{"formula": "B2 VTc(100) covered by fcc Pt(100), coincidence cell 3", "xc": "r2SCAN+rVV10", "ideal work of separation (W_sep) [J/m2]": 5.95, "shortest interatomic distance across the interface [Å]": 2.38, "contact potential across the interface [eV]": 1.93}
{"formula": "cubic LaNi2(100) covered by monoclinic NbSb2(20-1)", "xc": "r2SCAN+rVV10", "ideal work of separation (W_sep) [J/m2]": 2.29, "shortest interatomic distance across the interface [Å]": 2.43, "contact potential across the interface [eV]": 1.38}
{"formula": "hexagonal Ni3N(0001) covered by cubic YPd3(110)", "xc": "r2SCAN+rVV10", "ideal work of separation (W_sep) [J/m2]": 3.42, "shortest interatomic distance across the interface [Å]": 2.36, "contact potential across the interface [eV]": -0.821}
{"formula": "tetragonal TaP(101) covered by tetragonal Nb3B2(100)", "xc": "r2SCAN+rVV10", "ideal work of separation (W_sep) [J/m2]": 4.91, "shortest interatomic distance across the interface [Å]": 2.34, "contact potential across the interface [eV]": -0.782}
{"formula": "trigonal MgO2H2(0001) covered by bcc K(110)", "xc": "r2SCAN+rVV10", "remark": "this method failed a lab check: work of separation", "ideal work of separation (W_sep) [J/m2]": 0.174}
{"formula": "monoclinic AlWO4(20-1) covered by tetragonal CuGaSe2(101)", "xc": "r2SCAN+rVV10", "ideal work of separation (W_sep) [J/m2]": 0.756, "shortest interatomic distance across the interface [Å]": 1.96, "interface dipole barrier [eV]": -0.417}
{"formula": "tetragonal TiAlN2(001) [rock salt (100)] covered by cubic RuAl(100)", "xc": "r2SCAN+rVV10", "ideal work of separation (W_sep) [J/m2]": 6.47, "shortest interatomic distance across the interface [Å]": 2.12, "contact potential across the interface [eV]": 2.68}
{"formula": "orthorhombic CuSbS2(001) covered by trigonal MgI2(0001)", "xc": "r2SCAN+rVV10", "ideal work of separation (W_sep) [J/m2]": 0.241, "shortest interatomic distance across the interface [Å]": 3.83, "interface dipole barrier [eV]": -0.201}
{"formula": "orthorhombic Sr3P4(110) covered by cubic CrN(100)", "xc": "r2SCAN+rVV10", "ideal work of separation (W_sep) [J/m2]": 0.926, "shortest interatomic distance across the interface [Å]": 2.49, "interface dipole barrier [eV]": 0.696}
{"formula": "α-Ti3AlC2(0001) covered by tetragonal Sn(110)", "xc": "r2SCAN+rVV10", "ideal work of separation (W_sep) [J/m2]": 3.16, "shortest interatomic distance across the interface [Å]": 2.78, "contact potential across the interface [eV]": -0.269}
{"formula": "monoclinic Rb2PaF7(11-1) covered by fcc Pd(100)", "xc": "r2SCAN+rVV10", "remark": "this method failed a lab check: work of separation", "ideal work of separation (W_sep) [J/m2]": 0.343}
{"formula": "Fd-3m LaRh2(111) on P4/mmm NbIr(110)", "xc": "r2SCAN+rVV10", "ideal work of separation (W_sep) [J/m2]": 3.46, "shortest interatomic distance across the interface [Å]": 2.42, "contact potential across the interface [eV]": -1.57}